compound, symmetry, functional, result
Sn3Pd3Mg2, "P6_3/mcm, No. 193", r²SCAN, average Bader charge of Mg 1.59 e; average Bader charge of Pd -1.31 e; average Bader charge of Sn 0.25 e
Ga7CuCa2, "P4mm, No. 99", r²SCAN, "ħω_p (intraband, unscreened) 5.10 eV; lowest unscreened intraband plasma energy over electric-field directions 2.12 eV; energy of the lowest-lying plasmon 13.42 eV; plasmonic figure of merit −ε′/ε″ at 633 nm 0.00; solar absorptivity of the opaque material 38 %; fraction of daylight transmitted by a 10-nm-thick film 14 %"
C6H16Cu2N2O12, "P-1, No. 2", r²SCAN+rVV10, density of states effective mass for electrons 20 m0; conduction-band effective DOS at 300 K 2.2e+21 cm^-3; energy offset of the next same-spin conduction band 1.46 eV; effective mass (holes) 34 m0; hole density-of-states effective mass 21 m0; Nv at 300 K 2.3e+21 cm^-3
C14H24AuKN2O6S2, "P-1, No. 2", r²SCAN+rVV10, effective mass of electrons 1.70 m0